Formula, Case, Functional, Y-I distance (center to ligand) [Å], I-Y-I angle [degrees]
gaseous YI2⁺, "singlet, cation of: yttrium diiodide", ωB97X-D3(BJ), 2.653, 114